Calculated properties

Crystal & Space group & Theory & Static dielectric constant \\
\hline
B2 Ca1 Hf1 O6 & #148 & r2SCAN & 11 \\